Simulation summary

Calculations on 1T-platinum disulphide (P-3m1) with HSE06 with spin-orbit coupling yield a signed inversion gap at the HSE06 level (positive if normal, negative if inverted) of 2.82 eV, an Eg (HSE06+SOC) of 1.42 eV and a HSE06 topological band gap of 0.00 eV.

With HSE06 with spin-orbit coupling, we obtain for yttrium(III) hydride (Fm-3m) a signed inversion gap at the HSE06 level (positive if normal, negative if inverted) of -0.46 eV, an Eg (HSE06+SOC) of 0.00 eV and a HSE06 topological band gap of 0.00 eV.

Calculations on Li2AuP (F-43m) with HSE06 with spin-orbit coupling yield a signed inversion gap at the HSE06 level (positive if normal, negative if inverted) of -0.60 eV.

With HSE06 with spin-orbit coupling, we obtain for Sc2CI2 (R-3m) a signed inversion gap at the HSE06 level (positive if normal, negative if inverted) of 1.90 eV, an Eg (HSE06+SOC) of 0.40 eV and a HSE06 topological band gap of 0.00 eV.

Calculations on La2GeBr2 (P-3m1) with HSE06 with spin-orbit coupling yield a signed inversion gap at the HSE06 level (positive if normal, negative if inverted) of 0.80 eV, an Eg (HSE06+SOC) of 0.62 eV and a HSE06 topological band gap of 0.00 eV.

With HSE06 with spin-orbit coupling, we obtain for disilver oxide (Fm-3m) a signed inversion gap at the HSE06 level (positive if normal, negative if inverted) of -1.77 eV.

Calculations on CsHgSb (P4/nmm) with HSE06 with spin-orbit coupling yield a signed inversion gap at the HSE06 level (positive if normal, negative if inverted) of 0.29 eV, an Eg (HSE06+SOC) of 0.00 eV and a HSE06 topological band gap of 0.00 eV.